r²SCAN+rVV10 run on 2×1-reconstructed (100) face of silicon with one hydrogen atom chemisorbed on every dimer atom, band of the symmetric C-H stretch of CH3 bonded to Al (2 modes per cell) at the reacting site after the step Si-H* + AlMe3 → Si-AlMe2* + CH4, 1.2 nm² cell (remark: the product may have lower forms) finished: average bond length for the stretching mode = 1.097 Å, Cartesian spring constant between the bonded atoms along the internuclear axis = 29.6 eV/Å²